DFT results

At the r2SCAN level, Sc2Se2Te (space group Immm) (on the lattice of Y2Se2Te) shows a mean NN distance of 2.810 Å and an average Sc-site bond length (6 nearest neighbors) of 2.897 Å.